Calculated properties

Co2Pd2Ni (I4mm) | DFT-LDA | volume: 12 Å³/atom
ordered HgSe0.5Te0.5 (P-4m2), ordered, space group P-4m2, 33% unlike pairs | MACE-MPA-0 (machine-learned potential) | volume: 34 Å³/atom
Sn3Mn3Se2Te4 (P3m1) | DFT (PBEsol) | volume: 33 Å³/atom
Sr2IrPt3In4 (P-4m2) | r²SCAN+D3(BJ)+SOC | volume: 23 Å³/atom
NaSrHgBi (F-43m), ε_biax = -4.5% in the (001) plane | HSE06 hybrid DFT | volume: 29 Å³/atom
Au3AgSn3 (Cm), +0.5% biaxial strain in the (100) plane | TM | volume: 21 Å³/atom
CdBe2S3 (Cc) | HSE06 hybrid DFT | volume: 17 Å³/atom
Ta3Pt2 (I4/mmm) | r2SCAN meta-GGA | volume: 17 Å³/atom